Calculated properties

crystal, space group, functional, result, experiment
Mg4GeSe5, I4/m, r2SCAN+rVV10, calculated band gap 1.25 eV, -
Y5N3S2, R-3m, "r2SCAN, for the best-conducting or the mean polarisation", first plasmon energy E_p (best-conducting or mean polarisation) 2.08 eV, -
lithium indium telluride (LiInTe2), Pmc21, PBEsol, fixed-lattice dE_g/dT near 300 K -0.534 meV/K; ε_∞ (PBEsol) 7.20; PBEsol static relative permittivity ε_r 9.8; average polar phonon energy (PBEsol) 22 meV, "LiInTe2 (tetragonal, I-42d): static permittivity = 7.9"
aluminum chromium zirconium nitride AlCrZr12N16, P4/mmm, "r2SCAN, for the best-conducting or the mean polarisation", first plasmon energy E_p (best-conducting or mean polarisation) 1.93 eV, -
strontium bismuth telluride Sr4Bi3Te, Im-3m, r2SCAN+rVV10, hyperbolic bandwidth 0.00 eV; metric chroma (C*) 14; L* 54; redness (a*) -4; b* 13; lowest principal plasma energy 4.77 eV, -
MgBeSi2N4, Pmn21, DD-RSH-CAM, calculated band gap 6.82 eV, -
InGaP2, Pmn21, r2SCAN+rVV10, V/N 22.6 A^3/atom, -
ordered NaSn0.5Ge0.5Br3, R3, r2SCAN, optical dielectric constant calculated with r2SCAN 3.92, -